Simulation summary

clean TiN(100) slab, I atom (bonded to Ti of the surface; one of 4 alike) of intact adsorbed SiI4, coverage 0.86 per nm² / r2SCAN ΔSCF on r2SCAN+rVV10 geometries (remark: its lab check passed, but had no case like this; partly dissociated, with a bond stretched by over 18%; at best metastable, as a reacted form is lower) / core-level I 3d5/2 binding energy (from the Fermi level, calibrated to one measured line) 619.06 eV